Computed values

optB88-vdW//rev-vdW-DF2 run on SiBrI3 adsorbed on Si-terminated hexagonal MoSi2(10-11) (remark: the same calculation in rev-vdW-DF2 missed its lab check) finished: adsorption energy (negative if bound) = -0.86 eV, formation energy (against HBr(g), SiH4(g), HI(g) and H2(g)) = -3.68 eV
ωB97M-V//ωB97X-D3(BJ) run on gaseous Ga(SH)3, name: tris(sulfanyl)gallium finished: change in the cation's energy on relaxing from the neutral's geometry = -0.51 eV
transition-state theory on rev-vdW-DF2//r²SCAN+rVV10 run on amorphous HfO2 with 6.7 OH/nm², reaction ZrCp(NMe2)3 → Zr(C5H5)(NMe2)2* + NMe2* (ZrCp(NMe2)3 = (cyclopentadienyl)tris(dimethylamido)zirconium), 1.19 nm² periodic slab, gas held at 10 Pa (remark: this method missed its lab check on sticking probabilities; a lower path may exist; includes a rearrangement of the surface; one patch of a glass that a learned potential made; the saddle may be that of another motion; with estimated vibrations) finished: log10 of the rate constant of the reaction from the adsorbed state in s⁻¹ (250 °C) = -1.9
r2SCAN run on non-crystalline InGaZnO4 formed by cooling at 270 kelvin per picosecond, O atom (bonded to 1 In and 2 Ga; 2.77 Å from the defect) at an O vacancy holding one H (charge -1; as H on metal; the missing O was bonded to 1 In, 1 Ga and 2 Zn; nearest metals Zn at 1.8 Å, In at 2.0 Å, Ga at 2.2 Å, Zn at 2.3 Å and In at 3.4 Å) (remark: not checked against measurements; a learned potential made the glass; it may ionize in a larger cell; metals trap two of the electrons, and in HSE06 such forms are almost never as stable as charge +1; includes a lasting rearrangement of the glass; without the cell's charged background, about 0.2 eV higher per unit of positive charge; with the core hole its sign may differ) finished: initial-state O 1s binding-energy shift (relative to its element's mean in the defect-free film) = -0.24 eV, initial-state O 1s binding-energy shift (relative to the same atom without the defect) = -0.65 eV
HSE06 run on interstitial H near the interface of SiO2 on Si(001) (model 2), 0.4 Å into the Si from interface 2, bonded to 2 Si at charge +1, bonded to 1 Si at charge -1 (remark: one site in one model; a metastable level; its depth differs with its charge; this method missed its lab check) finished: transition level above valence band of Si (+1/0) = 0.93 eV, transition level below conduction band of Si (+1/0) = 0.19 eV, transition level above valence band of amorphous SiO2 (+1/0) = 4.66 eV, transition level below conduction band of amorphous SiO2 (+1/0) = 2.81 eV
transition-state theory on optB88-vdW//r²SCAN+rVV10 run on bare W(110), (cyclopentadienyl)tris(dimethylamido)hafnium adsorbed on a full inhibitor layer of methanethiol (bound by MeSH → CH3S* + ½ H2; 8.1 per nm²), 1.48 nm² cell, gas at 10 Pa (remark: not checked against measurements; with estimated vibrations) finished: log10 of the equilibrium fractional coverage by the intact molecule, ignoring reactions (250 °C) = -7.4
r2SCAN run on a Si vacancy near the interface of pseudomorphic Si0.75Ge0.25 on Si(001), 0.7 Å into the Si0.75Ge0.25 from interface 1, at a site bonded to 1 Ge + 3 Si (remark: one site in one model; the same calculation in HSE06 missed its lab check) finished: transition level above valence band of Si0.75Ge0.25 (0/-1) = 0.26 eV, transition level above valence band of Si0.75Ge0.25 (-1/-2) = 0.46 eV
PBEsol run on alpha-Ti [P63/mmc], r2SCAN structure (remark: the lattice has imaginary phonons at 295 K in one or more functionals) finished: product ρλ of resistivity and mean free path (constant mean free path, along a) = 12.3 ×10⁻¹⁶ Ω m², product ρλ of resistivity and mean free path (constant mean free path, along c) = 10.1 ×10⁻¹⁶ Ω m², product ρλ of resistivity and mean free path (constant mean free path, from the conductivity's mean over directions) = 11.5 ×10⁻¹⁶ Ω m²
transition-state theory on rev-vdW-DF2//r²SCAN+rVV10 run on clean Ru(0001), reaction SiMe2Cl2 → C2H5Cl2Si* + H* (by C-H scission; SiMe2Cl2 = dichlorodimethylsilane), 1.01 nm² periodic slab, gas held at 10 Pa (remark: this method missed its lab check on sticking probabilities) finished: Arrhenius activation energy of the reaction from the adsorbed state (250 °C) = 0.37 eV, log10 of the rate constant of the reaction from the adsorbed state in s⁻¹ (250 °C) = 8.4, log10 of the reverse rate constant in s⁻¹ (250 °C) = 4.0, log10 of the reaction probability per collision (250 °C) = -2.4
CCSD(T)//ωB97X-D3(BJ) run on gas-phase dissociative ionization e⁻ + TaMeCl2 → TaMeCl + Cl⁺ + 2 e⁻ (remark: not checked against measurements; a ground state's spin is unsure) finished: thermochemical threshold energy at 0 K = 17.99 eV
ωB97M-V//ωB97X-D3(BJ) run on gas-phase protolysis Pt(MeCp)(CH3)3 + CH3CH(CH3)OH → Pt(CH3CH(CH3)O)(MeCp)(CH3)2 + CH4 (remark: this method missed its lab check on activation energies) finished: activation enthalpy at 298 K (from separated reactants, singlet path) = 179.0 kJ/mol
r²SCAN+rVV10 with PBEsol's Born charges and ε∞ run on perovskite SrTiO3 with 1 In_Ti and 1 Nb_Ti substitutions in 4 formula units, most stable configuration found, fully relaxed, P1 symmetry, pseudocubic a ≤ b ≤ c, clamped single-domain values at 0 K (remark: this method missed its lab check; functionals disagree on how polar it is; seems to include a switch that may be irreversible; the cell is polar, so this may be a frozen ferroelectric's response; omits the quantum motion that keeps real SrTiO3 non-polar) finished: permittivity between fields of ±1 MV/cm (along c) = 123, polarization induced by 1 MV/cm (along c, in the stiffer sense) = 6.84 μC/cm², energy density stored at 1 MV/cm (along c, in the stiffer sense) = 2.90 J/cm³, polarization induced by 1 MV/cm (along c, in the softer sense) = 14.71 μC/cm², energy density stored at 1 MV/cm (along c, in the softer sense) = 5.10 J/cm³